PBEsol run on 2H-gallium(III) antimonide, +3.6% (0001) biaxial strain finished: energy relative to the unstrained cell = 23.46 meV/atom, mean in-plane stress, positive in tension = 3.603 GPa